DFT results

1. Y6Rh5Ga(001) slab (Immm), 21.7 Å thick film: HISS computed E_gap 0.00 eV
2. LiTl2GaF6 (P-3m1): HSE computed E_gap 6.20 eV
3. SrNi2In2, (001) film, about 10 Å thick (on the ordered crystal's own axes), with Sn for the outermost In: HISS+SOC computed E_gap 0.00 eV
4. Y4CuZn2Ga (R-3m), (11-20) surface, 9.9 Å film: HSE computed E_gap 0.00 eV
5. NpPd2Si2(100) slab (I4/mmm), 4.0 Å thick film: HISS (remark: not the ground state) computed E_gap 0.00 eV
6. Ba2Ag3In6(10-10) slab (P-62m), 22.3 Å thick film: HISS computed E_gap 0.00 eV
7. Mo2VReTe8 (Imm2): OFR2 computed E_gap 0.48 eV
8. MgSnFeF6(100) slab (C2), 10.5 Å thick film: PBEsol+DMFT computed E_gap 4.46 eV